Q: What does DD-RSH-CAM give for Nd on Na's site in NaNdTiO4 (P4/nmm) (remark: further charges may be stable; The perfect crystal gains by a distortion that a defect or a carrier set off in another calculation, so it is probably unstable at 0 K, and these numbers are for the undistorted form; 4f levels left out)?
A: The transition level below conduction band (+2/+1) is 0.69 eV.

Task: estimate the r2SCAN meta-GGA result for BaCa3Au (Pm-3m).
Answer: field gradient Vzz (Ca) -4.67 ×10²¹ V/m², quadrupole coupling size (Ca) 4.60 MHz and highest NQR line (Ca) 0.986 MHz

Q: What does r2SCAN+SOC give for Fe3LaSi2 (P63/mmc, hexagonal)?
A: The orbital moments (spins along c, La) is -0.010 μB, the orbital moments (spins along c, Si) is -0.002 μB, the orbital moments (spins along a, La) is -0.017 μB and the orbital moments (spins along a, Si) is -0.002 μB.

Task: estimate the r2SCAN+U result for F12MnNa6 (P-1, triclinic).
Answer: other spins edge above the conduction band bottom 2.59 eV

Task: estimate the r2SCAN+SOC result for Co3Ir (I4/mmm).
Answer: orbital moments (spins along c, Ir) 0.132 μB and orbital moments (spins along a, Ir) 0.136 μB

Task: estimate the r2SCAN meta-GGA result for the 119Sn Mössbauer parameters of AgSn2Sr8 (C2/m, monoclinic).
Answer: isomer shift against CaSnO3 or SnO2 (Sn) 1.88 mm/s

Task: estimate the r2SCAN meta-GGA result for the 193Ir Mössbauer spectrum of Ba3NiIr2O9 (P63/mmc).
Answer: quadrupole splitting (Ir) -0.84 mm/s, field gradient Vzz (Ir) -5.42 ×10²¹ V/m² and field gradient's asymmetry (Ir) 0.00

Q: What does r2SCAN+U give for CuNiO7P2 (C2, monoclinic)?
A: The rms displacement at 298 K (Cu, a) is 0.131 Å, the rms displacement at 298 K (Cu, b) is 0.066 Å, the rms displacement at 298 K (Cu, c) is 0.136 Å, the rms displacement at 298 K (Ni, a) is 0.106 Å, the rms displacement at 298 K (Ni, b) is 0.062 Å and the rms displacement at 298 K (Ni, c) is 0.092 Å.

Q: What does GW (G0W0 from r2SCAN) give for CdCu2GeS2Te2 (C2, monoclinic)?
A: The calculated band gap is 0.96 eV.

Q: What does r2SCAN meta-GGA give for amorphous Nb2Sr2O7 on Si (remark: a learned potential made the glass; this method failed its lab check)?
A: The insulator density is 4.183 g/cm³ and the insulator's optical permittivity is 3.302.

Task: estimate the r2SCAN+rVV10 result for AuK2Se4Ta (Fddd, orthorhombic).
Answer: quadrupole coupling size (Au) 178 MHz and highest NQR line (Au) 89.0 MHz

Q: What does r2SCAN meta-GGA give for SrAgSi (P-6m2)?
A: The daylight through a 10 nm film is 35 %.